First-principles data

Compound, Space group, System, Theory, Bulk modulus [GPa], experiment
rock-salt CaSe, Fm-3m, -, DFT-PBEsol, 52, "bulk modulus 49 GPa (NaCl type, mean cation polyhedral modulus, equals crystal's by symmetry)"
SiO2 (silicon dioxide), #9, at 3 GPa, DFT-PBEsol, 33, SiO2 (phase not stated) at ambient pressure: bulk modulus 38 GPa (silica)
GaBAs2, #160, -0.75% biaxial strain in the (0001) plane, DFT-PBEsol, 97, -
K8Se3S, Pm-3m, -, DFT-PBEsol, 19, -